{"formula": "Eu₂GeRuO₈", "sg": "No. 1", "xc": "r²SCAN", "magnetic moment on the ruthenium atom [Bohr magnetons]": 0.78}